Calculated properties

Q: What does PBE give for Cs2GeF6 (space group P63mc)?
A: The ΔEf is -2.76 eV atom⁻¹.

Task: estimate the r2SCAN result for Al₄Zn₄Fe₄Zr (space group I4/mmm, tetragonal).
Answer: magnetic moment 0.67 μB per atom